Computed values

compound, case, theory, remark, result
amorphous gallium zinc oxide (1:2 Ga:Zn) with one O replaced by F, "O site with Ga–O = 1.89 Å and Zn–O = 1.96, 2.01, 2.02 Å before defect formation", r2SCAN, "a learned potential made the glass; not checked against measurements; one site in one model; in a larger cell the conduction band may take its electrons; the ion has left its site, so it's more like an interstitial near a neutral vacancy", transition level below conduction band (+1/-1) -0.72 eV
O at an interstitial site in amorphous Ga-Zn oxide (Ga:Zn = 1:5 at. ratio), "peroxide site, bond lengths at q = 0: O(1)–Ga 1.94 Å, O(1)–Zn 2.05 and 2.23 Å, O(2)–Zn 1.97 and 2.14 Å", HISS, "a learned potential made the glass; not checked against measurements, and a related check on crystals missed; a single hole may be bound too weakly; one site in one model; a lower form of another sort isn't counted", transition level below conduction band (0/-1) 1.23 eV; transition level below conduction band (-1/-2) 1.64 eV; transition level above valence band (0/-1) 2.17 eV; transition level above valence band (-1/-2) 1.75 eV